Computed values

[r²SCAN+rVV10] cubic SrHg (110) deposited on cubic NbO (100): interface separation energy = 1.97 J m-2, shortest interfacial contact distance = 2.54 Å, ΔΦ (SrHg relative to NbO) = -0.00949 eV
[r²SCAN+rVV10] cubic KI (110) deposited on rhombohedral Al2O3 (01-12), lattice match 2: interface separation energy = 0.340 J m-2, shortest interfacial contact distance = 2.76 Å, interfacial dipole shift = -0.730 eV
[HSE06 with r²SCAN's spin-orbit shift] 1L-GaS/1L-MgAl2Se4: calculated bandgap of MgAl2Se4 = 2.10 eV, calculated bandgap of GaS = 3.30 eV
[r²SCAN+rVV10 with HSE06 band edges] Fe(110) on SrMoO4(001) (scheelite structure): electron injection barrier = 0.809 eV
[r²SCAN+rVV10] cubic LaTe (100) deposited on rhombohedral MgCN2 (01-12): shortest interfacial contact distance = 2.78 Å, interfacial dipole shift = 0.726 eV
[r²SCAN+rVV10] Fm-3m Fe3Si(111) on Cmc21 Rb2Se3(110): shortest interfacial contact distance = 2.39 Å, interfacial dipole shift = -0.219 eV
[r²SCAN+rVV10] monoclinic NbSb2 (20-1) deposited on tetragonal CaMoO4 (001): shortest interfacial contact distance = 2.34 Å, interfacial dipole shift = 0.445 eV
[r2SCAN] Hf5BN4 in I4/m, no. 87: density = 13.23 g/cm^3, energy above the convex hull of competing phases = -1 meV atom⁻¹, E_coh per atom = 7.43 eV/atom, density of states at the Fermi level = 0.23 per eV per atom